First-principles data

Cs4RbCuSb2 (R-3m), +1% uniaxial strain along [1-100] by hybrid DFT (HSE06) → computed direct gap Eg,dir 1.499 eV, strain energy per atom 0.064 meV per atom, applied uniaxial stress (σ > 0 for tension) 0.061 GPa